| Compound | Symmetry | System | Functional | Result |
|---|---|---|---|---|
| CuCl | P3_121 | temperature: 600, doping: 21 | r2SCAN | peak power factor with electrons at 600 K for 10 fs along the best axis 11.7 μW/(cm K²); conductivity mass with 10²¹ holes per cm³ at 600 K 4.87 mₑ; complexity factor with 10²¹ holes per cm³ at 600 K 1.4; peak power factor with holes at 600 K for 10 fs along the best axis 52.1 μW/(cm K²) |
| SrNdON | P4/mmm | temperature: 600, doping: 20 | r2SCAN | peak power factor with electrons at 600 K for 10 fs along the best axis 25.2 μW/(cm K²); conductivity mass with 10²⁰ holes per cm³ at 600 K 0.41 mₑ; complexity factor with 10²⁰ holes per cm³ at 600 K 4.8; peak power factor with holes at 600 K for 10 fs along the best axis 54.9 μW/(cm K²) |